{"formula": "hexagonal GaN", "case": "Mn-S pair (Mn_Ga–S_N), charge +1, spin 2, about Cs symmetry, nucleus: Ga with 4 N at 1.93 to 1.96 Å, 3.28 Å from the atom with the most spin, mean of 2 alike", "xc": "HSE06 hybrid DFT", "remark": "the isotropic part lacks core polarization", "⁶⁹Ga isotropic hyperfine coupling [MHz]": 17.1, "dipolar hyperfine coupling T(⁶⁹Ga) (A∥ = A_iso + 2T) [MHz]": 1.11}
{"formula": "beta-Ga2O3", "sg": "C2/m", "case": "Sb on Ga's site, charge +1, spin 1/2, on the Ga site with 6 O at a mean 2.00 Å, about Cs symmetry, nucleus: Ga with 4 O at 1.82 to 1.85 Å, 3.42 Å from the atom with the most spin, mean of 2 alike", "xc": "DD-PBE0 on HSE06 geometries", "remark": "this charge is never the stable one; the isotropic part lacks core polarization", "⁶⁹Ga isotropic hyperfine coupling [MHz]": 62.5, "dipolar hyperfine coupling T(⁶⁹Ga) (A∥ = A_iso + 2T) [MHz]": 2.57}